With PBEsol+DMFT at 600 K with a fixed double counting, we obtain for V7Mn8Ge in Pm-3m (double counting: fixed, bands: pbesol, kelvin: 600) a magnetic ions' share of the states at the poorer edge of the gap by DMFT, taken as 0 if there is no gap or a wide band sets it of 0.00 % and a mean lasting moment of the Mn atoms by DMFT of 0.34 μB.

With DFT-r2SCAN, we obtain for Li4O in Pmmn a formation energy of -1.18 eV/atom.

With DFT-r2SCAN, we obtain for V4CrRh in No. 131 a largest atomic moment of 1.67 μB, a magnetisation of 0.08 T, a size of the spin polarisation at Fermi level of 19 % and a lead of parallel spins over the best other order of 9 meV per magnetic atom.

With DFT-r2SCAN, we obtain for TaW2N5 in No. 143 a volume of 11.1 Å³/atom.

With r2SCAN+rVV10, we obtain for ScTi3N5 in No. 63 a magnetic moment of 0.00 μB/atom.

Calculations on SrWBS5 in No. 2 with DFT-r2SCAN yield a volume of 22.0 Å³/atom.

With DFT-r2SCAN, we obtain for CuGaMoO5 in C2/m a calculated least direct gap of 1.25 eV.

Calculations on ordered Mg0.5Zn0.5S in No. 29 with r2SCANh yield a formation energy of -1.34 eV/atom.

Calculations on CaCo2P2 in No. 139 with DFT-r2SCAN yield a shear modulus of 87 GPa and a Young's modulus of 202 GPa.

Calculations on AgGeSb2 in Pm with r2SCAN+rVV10 yield a formation energy of 0.06 eV/atom.

Calculations on Ba3Mn2Cu4As2Te4 in I4/mmm with r2SCAN+rVV10 yield a largest atomic moment of 3.96 μB, a magnetisation of 0.00 T and a lead of parallel spins over the best other order of -427.8 meV per magnetic atom.

With the RPA on formation and cohesion (on r2SCAN's orbitals), we obtain for aluminium sulfide in No. 167 a formation energy by the RPA of -1.33 eV per atom and a cohesive energy by the RPA of 4.26 eV per atom. In the lab, Al2S3 (P61) shows a formation enthalpy of -724 kJ/mol (single crystal, 298 K) and a cohesive energy of 4.59 eV per atom (heats of formation).

Calculations on Ta4PtC3 in No. 194 with DFT-PBEsol yield a shear modulus of 144.8 GPa and a Young's modulus of 375 GPa.

With r2SCAN+rVV10, we obtain for NiAs-type vanadium monotelluride a density of 6.53 g/cm³ and a cohesive energy of 4.33 eV/atom.

Calculations on TaB6 in No. 194 with DFT-r2SCAN yield a magnetic moment of 0.00 μB/atom.

With DFT-r2SCAN, we obtain for ordered Cs0.5Rb0.5AgNO3F in No. 187 a formation energy of -1.05 eV/atom.

Calculations on CoMnBO5 in No. 186 with r2SCAN+U yield a volume of 9.3 Å³/atom.

Calculations on W3O5 in P21/c with DFT-r2SCAN yield a formation energy of -1.87 eV/atom.

Calculations on thorium monocarbide in No. 189 with DFT-r2SCAN yield a density of 10.92 g/cm³, an energy above competing phases of 338 meV/atom, a cohesive energy of 6.85 eV/atom and a states at Fermi level of 0.48 per eV per atom. As measured, ThC (Fm-3m) has a cohesive energy of 1435 kJ/mol (heats of formation). As measured, ThC (cubic, Fm-3m) has a density of 10.6 g/cm³ (298 K).

Calculations on GaHf2O4 in No. 8 with DFT-r2SCAN yield a density of 8.15 g/cm³, an energy above competing phases of 321 meV/atom, a cohesive energy of 6.78 eV/atom and a states at Fermi level of 0.06 per eV per atom.

With r2SCAN+rVV10, we obtain for AgZnGaSe3 in No. 8 a volume of 23.8 Å³/atom.

With r2SCAN+U, we obtain for LaAuRuO4 in No. 26 a density of 8.11 g/cm³ and an energy above competing phases of 80 meV/atom.

Calculations on PtSnO4 in Pmc21 with DFT-r2SCAN yield a volume of 12.3 Å³/atom.

With r2SCAN+DMFT at 600 K with a fixed double counting, paramagnetic, we obtain for Fe3Co4Ge in P4/mmm (double counting: fixed, bands: r2scan, kelvin: 600) a paramagnet's gap by DMFT of 0.0 eV, a paramagnet's largest lasting local moment along one axis by DMFT of 2.50 μB and a largest instantaneous local moment along one axis by DMFT of 2.74 μB.

With r2SCAN+rVV10, we obtain for ScP3N6 in P21 (no spin) a calculated least direct gap of 2.98 eV.

With r2SCAN+rVV10, we obtain for Zn3SnO5 in Pbcm a density of 6.12 g/cm³, an energy above competing phases of 144 meV/atom and a cohesive energy of 4.15 eV/atom.

With DFT-r2SCAN, we obtain for CaAlO2 in Pc a magnetic moment of 0.00 μB/atom.

Calculations on Ti5BAs3 in No. 193 with revTPSS yield a formation energy of -1.03 eV/atom.

With r2SCAN+U+rVV10, we obtain for LaFeSnO5 in No. 4 a calculated least direct gap of 2.73 eV.

With DFT-r2SCAN, we obtain for Cr2B in I4/mcm a density of 6.88 g/cm³, an energy above competing phases of 66 meV/atom, a cohesive energy of 4.61 eV/atom and a states at Fermi level of 0.71 per eV per atom. When it is measured, the density is 6.53 g/cm³ (CuAl2 type, theoretical (X-ray) density).

With r2SCAN+rVV10, we obtain for Sr3As4O12Br2 in No. 148 a bulk modulus of 67 GPa.

Calculations on Mn2IrAl in No. 119 with DFT-r2SCAN yield a magnetic moment of 0.01 μB/atom.